DFT results

Crystal  Symmetry  System  Method  Remark  Highest Γ-point phonon frequency [cm^-1]
Cu1 Mg4 Rh1  I422  shear strain of +2.25% between the [110] and [001] directions  PET-OMat-S (machine-learned potential)  without LO-TO splitting  282